Q: What does rev-vdW-DF2 give for Sc substituting for one Co atom in the outermost layer of the ferromagnetic Co(0001) surface?
A: The vertical position of Sc above the clean surface's outermost atoms is 0.73 Å, the Sc offset from the lattice site is 0.73 Å, the Sc–Co NN distance is 2.63 Å, the AIM atomic charge q_Sc is 1.30 e, the change in the slab's total magnetization is -3.5 μB and the maximum host-atom displacement is 0.06 Å.

Q: What does rev-vdW-DF2 give for the RhAl(110) slab with one Sc atom substituted at the Al site 2.2 Å below its Al/Rh-terminated surface?
A: The vertical position of Sc above the clean surface's outermost atoms is -2.11 Å, the Sc offset from the lattice site is 0.07 Å, the Sc–Rh NN distance is 2.56 Å, the Sc–Al NN distance is 2.99 Å, the AIM atomic charge q_Sc is 1.42 e and the maximum host-atom displacement is 0.13 Å.